ZrTi7N8 (space group Fm-3m) by DFT (r2SCAN) → volumetric mass density 5.68 g/cm3, signed distance to the hull of all other phases (positive above) 33 meV atom⁻¹, cohesive energy 6.71 eV per atom, electronic density of states at the Fermi level N(EF) 0.43 per eV per atom
Sc6Fe2Hg (space group Immm), (110) facet by DFT (r2SCAN) → surface energy γ 1.23 J m-2
Y4Ga3Sn (space group Imm2) by DFT (r2SCAN) (remark: the magnetic order is undecided) → highest magnetic moment on any atom 0.08 μ_B, magnetic polarization J 0.01 T, unsigned degree of spin polarisation at EF 1 %, energy advantage of parallel spin alignment over the best alternative arrangement 7 meV per magnetic atom
CaMg2Sb2 (space group P-3m1) by a model fitted to full electron-phonon transport (PBEsol, on bands fitted to HSE06's) → optimized power factor S²σ for electron doping (directional mean, model calibrated on full matrix elements) 18 μW/(cm K²)
Ni2V2O7 (space group P21/c) by DFT (r2SCAN) → net magnetization 0.00 μB per atom
Mg2InSbO6 (space group R3), pair: In Mg by PET-MAD scaled to r2SCAN, in a cluster expansion on structures that the potential relaxed and DFT didn't → DFT-scaled disordering temperature from a machine-learning potential's cluster expansion 1000 K, temperature at which the structure becomes fully disordered in a machine-learning potential's cluster expansion, rescaled to DFT 1690 K, degree of antisite disorder at T = 1000 K from an ML-potential cluster expansion rescaled to DFT 26.6 %, energy of ordering from an MLFF-trained cluster expansion scaled to density functional theory 20 meV atom⁻¹
Ho6WO12 (space group R-3) by DFT (r2SCAN) → incompressibility 164 GPa
BaAlO(BO3) (space group Cccm) by hybrid DFT (HSE06) → computed band-gap energy 6.30 eV